{"compound": "LiAuRe2O8", "space_group": "I-4, #82", "method": "MACE-MPA-0+D3(BJ) (machine-learned potential)", "atomic volume [Å^3/atom]": 14.6}